Calculated properties

With LDA, we obtain for the Li_{Ga} defect in niobium gallium carbide MAX phase in No. 194 (1-in-8 replacement) a density of states within about 0.4 eV of the Fermi level of 0.422 states/eV per atom.
Calculations on FeSrB in No. 129 with r²SCAN yield a density of states within about 0.4 eV of the Fermi level of 0.552 states/eV per atom, a spin polarisation near the Fermi level of -34.05 % and a largest spin moment on one atom of 1.043 μB.
Calculations on the AlIrFeNb(110) surface in No. 216 (8.6 Å thin film) with HSE06 yield a density of states within about 0.2 eV of the Fermi level of 0.261 states/eV per atom, a spin polarisation near the Fermi level of 25.35 % and a largest spin moment on one atom of 2.871 μB.
With OFR2, we obtain for Si35C33O2 in No. 1 (mid pair) (remark: doubtful: it includes the strain energy of another functional's geometry) an interaction energy of the pair (negative for attraction) of 0.072 eV.
With PBEsol, we obtain for the In_{Mn} defect in MnK2Cl4Br2 in No. 139 (1-in-4 replacement) (remark: doubtful: the moment doesn't fit the electron count, so bands are partly filled on this k-mesh) a net spin moment of the cell of 9.32 μB and a largest spin moment on one atom of 2.820 μB.
With WC, we obtain for ordered In0.5Al0.25Ga0.25Se in No. 1 a computed band gap of 0.3 eV.
With mBEEF, we obtain for Au substituting for Pt (next to 5 Ag and 3 Pt) in Sr2Pt5Ag5 in Pmmm (1 in 10) (remark: doubtful: it includes the strain energy of another functional's geometry) a substitution energy of -0.1 eV.
Calculations on Al4AgCo2 in No. 166 with PBEsol yield an elastic constant C13 of 64.96 GPa, an elastic constant C33 of 271.5 GPa, an elastic constant C44 of 40.25 GPa, a largest spin moment on one atom of 0.614 μB, a Poisson's ratio (Hill average) of 0.314 and a longitudinal speed of sound in a polycrystal of 5.869 km/s.